Computed values

According to r2SCAN on r2SCAN+rVV10 geometries, an isolated slab with 6 metal-atom layers built from bulk P21/c HfO$_{2}$ in the (-111) orientation (adsorbate-free, 1 Ba substituted for Hf and 1 O removed per 44 Å² cell, Ba at surface cation sites) (remark: not checked against measurements) has a solution energy (taking up rock-salt BaO and giving off monoclinic HfO2) of -1.126 eV per Ba and a doping-induced change in the vacuum level difference (dopant-side surface minus opposite surface) of -1.92 eV.